Calculated properties

At the DFT (r2SCAN) level, BiIn₂Cu₂Co₂Sb [Pm, #6] shows a density of 9.734 g/cc, a mean nearest-neighbour distance of 2.595 angstrom, an a of 5.252 angstrom, a cell parameter along the b axis of 3.970 angstrom, a unit-cell parameter c of 6.590 angstrom and an angle β between the conventional lattice vectors a and c of 90.74 deg. At the hybrid DFT (HSE06) level, a neutral Ge-on-Cu antisite (4-fold site) in Y2Cu3GaGe4 [P-4m2] (30-atom cell) shows an electronic density of states near the Fermi level (within about 0.4 eV) of 0.245 states/eV per atom. At the r²SCAN+SOC level, a neutral Cu-on-Ir antisite in MgSc4Ir2Cu [R-3m] (32-atom cell, from the pure elements) (remark: doubtful: it includes the strain energy of another functional's geometry) shows an E_form of 1.95 eV. At the DFT (PBEsol) level, Ti3Rh2Pd [P4/mmm] shows a wavenumber of the lowest-lying optical phonon at the Brillouin zone centre (negative if imaginary) of 76.10 cm^-1. At the HSE12s level, Hf6TiN7 [R-3] (remark: doubtful) shows an electronic density of states near the Fermi level (within about 0.4 eV) of 0.295 states/eV per atom. According to DFT (r2SCAN), indium at the tin position (site 2 of 4) in Sn₂Si₂Ge₃ [Cm, #8] (substitution level 1/12) has an a of 7.179 angstrom, a cell parameter along the b axis of 4.144 angstrom, a unit-cell parameter c of 23.90 angstrom, an avg. dopant–NN distance (4 neighbors) of 2.583 angstrom and a change in average atomic volume of -0.145 %. At the DFT (PBEsol) level, a neutral aluminum vacancy (6-fold site) in Al₇Ti₆ [R-3m, #166] (52-atom simulation cell) shows an electronic density of states near the Fermi level (within about 0.4 eV) of 0.719 states/eV per atom. According to rev-vdW-DF2, a (11-20)-oriented surface of ordered Hf₀.₅Zr₀.₅Sb₀.₅As₀.₅ [P-3m1, #164] (d_slab = 5.8 Å) has a calculated E_gap of 0.00 eV. At the DFT (r2SCAN) level, zirconium at the iridium position in CsCl-type AlIr (substitution level 1/16) shows an electronic density of states near the Fermi level (within about 0.4 eV) of 0.425 states/eV per atom. At the DFT (r2SCAN) level, a neutral gallium vacancy in Ga₂Ni₂Ca [I4/mmm, #139] (relative to the pure elements, supercell of 25 atoms) shows an E_form of 1.97 eV. At the HISS+SOC level, a (0 1 0)-oriented surface of YbNi [Pnma, #62] (d_slab = 5.8 Å) (remark: doubtful: the gap is so narrow that the bands may be crossed or inverted) shows a calculated E_gap of 0.11 eV. According to DFT (r2SCAN), PdVS₂ [P-6m2, #187] has an a of 3.130 angstrom and a unit-cell parameter c of 7.508 angstrom.